Crystal & Symmetry & Case & Method & Stored elastic energy under 42% shear deformation [meV per atom] & Stored elastic energy under 45.5% shear deformation [meV per atom] \\
\hline
Si & Fd$\bar{3}$m & ordered alloy formed by replacing 1 out of every 16 Si atoms with Ga, cell formula Si$_{15}$Ga, SG F$\bar{4}$3m, charge 0, shear plane (111), shear direction [11$\bar{2}$], other σ$_{ij}$ = 0 & DFT (r2SCAN) & 343.4 & 381.0 \\